Calculations on Mg at the coincidence interface of Ru(0001) with N-terminated WC-type TaN(0001) (substituting on the most compressed Ru site, one solute atom per 1.01 nm², matched at 16:13 surface cells, rotated by 13.9°, TaN strained by 2.2% and 2.2%) with DFT-r2SCAN (remark: not checked against measurements; an idealized interface, with no sites tried inside the TaN) yield an E_seg vs. substitutional solute in bulk Ru (E_seg < 0: segregation favored) of -1.88 eV.